DFT results

α-cristobalite SiO2(101) with 4.9 single silanols per nm², reaction O-Mg(C5H5)* + H2O + H2O → O-Mg(OH)* + CpH + H2O (co-reactant's ligand exchange; following O-H* + MgCp2 → O-Mg(C5H5)* + CpH; the grafted Mg is bonded to one O and one OH of the surface), 1.63 nm² cell; RPBE//r²SCAN+rVV10 (remark: not checked against measurements); co-adsorption energy of both molecules before reaction, negative if bound: -1.01 eV; overall reaction energy, from separated reactants to separated products: -0.24 eV; pre-desorption reaction energy, from separated reactants to adsorbed products: -0.75 eV; desorption energy E_des of both volatile products: 0.51 eV